First-principles data

- SnSb₂Te₄ [R-3m, #166], Na atom occupying a Sn lattice site, site fraction 1/4: HSE06 (remark: doubtful: it includes the strain energy of another functional's geometry) substitution energy -0.95 eV
- Sn₃O₄ [P2₁/c, #14], Na atom occupying a Sn lattice site (3-fold site), site fraction 1/12: r2SCAN+rVV10 substitution energy 1.00 eV
- ZrY₂CaAs₄ [P2/m, #10], Se atom occupying an As lattice site (next to 1 Ca, 3 Y and 2 Zr), site fraction 1/16: PBEsol substitution energy -1.06 eV
- Sc₅YN₆ [P4/mmm, #123], Pb atom occupying a Sc lattice site (site 2 of 3), site fraction 1/20: PBEsol substitution energy 6.74 eV